Simulation summary

1. LuGaB2O6 (R-3): WC (remark: doubtful: it includes the strain energy of another functional's geometry) enthalpy of mixing ΔH$_{mix}$ from the R-3c end members LuBO$_{3}$ and GaBO$_{3}$ -2.434 meV atom⁻¹